{"compound": "HfZrO4", "space_group": "Pc", "system": "La on Zr's site, net spin 3 μB at charge +2 and 2 μB at charge +1", "method": "DD-r²SCAN", "remark": "the same atoms are lower as another defect; the spin is unsure; such values missed their lab check", "ħω_eff, charge state q = +2, along the +2/+1 configuration coordinate [meV]": 26, "E(q = +1, R_eq of q = +2) − E(q = +1, R_eq of q = +1) [eV]": 1.41, "Huang–Rhys factor S for relaxation in charge state +1 from the geometry of charge state +2": 42, "ħω_eff, charge state q = +1, along the +2/+1 configuration coordinate [meV]": 29, "PL FWHM (0 K, electron capture, initial charge +2) [eV]": 0.55}
{"compound": "cubic GaAs", "system": "substitutional O on the As site (O_{As}), net spin 1 μB at charge 0 and 0 μB at charge -1", "method": "HISS", "remark": "one charge is never the lowest (negative U); one vibration describes it poorly; such values missed their lab check", "ħω_eff, charge state q = 0, along the 0/-1 configuration coordinate [meV]": 16, "Huang–Rhys factor S for relaxation in charge state -1 from the geometry of charge state 0": 30, "ħω_eff, charge state q = -1, along the 0/-1 configuration coordinate [meV]": 20}
{"compound": "α-Al2O3", "space_group": "R-3c", "system": "In on Al's site, net spin 1 μB at charge +1 and 0 μB at charge 0", "method": "hybrid DFT (HSE06)", "remark": "such values missed their lab check", "ħω_eff, charge state q = +1, along the +1/0 configuration coordinate [meV]": 49, "E(q = 0, R_eq of q = +1) − E(q = 0, R_eq of q = 0) [eV]": 1.39, "Huang–Rhys factor S for relaxation in charge state 0 from the geometry of charge state +1": 20, "ħω_eff, charge state q = 0, along the +1/0 configuration coordinate [meV]": 63, "PL FWHM (0 K, electron capture, initial charge +1) [eV]": 0.81}
{"compound": "wurtzite AlN", "system": "substitutional C on the Al site (C_{Al}), net spin 1 μB at charge +2 and 0 μB at charge +1", "method": "HISS", "remark": "one vibration describes it poorly; such values missed their lab check", "ħω_eff, charge state q = +2, along the +2/+1 configuration coordinate [meV]": 53, "Huang–Rhys factor S for relaxation in charge state +1 from the geometry of charge state +2": 17, "ħω_eff, charge state q = +1, along the +2/+1 configuration coordinate [meV]": 81, "PL FWHM (0 K, electron capture, initial charge +2) [eV]": 0.40}
{"compound": "wurtzite GaN", "space_group": "P63mc", "system": "Ge on Ga's site next to Li on Ga's site, net spin 2 μB at charge +1 and 1 μB at charge 0", "method": "DD-r²SCAN", "remark": "such values missed their lab check", "ħω_eff, charge state q = +1, along the +1/0 configuration coordinate [meV]": 36, "E(q = 0, R_eq of q = +1) − E(q = 0, R_eq of q = 0) [eV]": 0.75, "Huang–Rhys factor S for relaxation in charge state 0 from the geometry of charge state +1": 15, "ħω_eff, charge state q = 0, along the +1/0 configuration coordinate [meV]": 44}
{"compound": "beta-Si3N4", "space_group": "P63/m, #176", "system": "P–O defect pair (P_{Si}–O_{i}), net spin 0 μB at charge +1 and 1 μB at charge 0, in a metastable form at charge +1", "method": "DFT (r2SCAN)", "remark": "it has rearranged away from the named sites; the pair isn't bound at some charges; one vibration describes it poorly; one charge would lose its carrier to a band; such values missed their lab check", "ħω_eff, charge state q = +1, along the +1/0 configuration coordinate [meV]": 75, "Huang–Rhys factor S for relaxation in charge state 0 from the geometry of charge state +1": 97, "ħω_eff, charge state q = 0, along the +1/0 configuration coordinate [meV]": 38, "PL FWHM (0 K, electron capture, initial charge +1) [eV]": 0.88}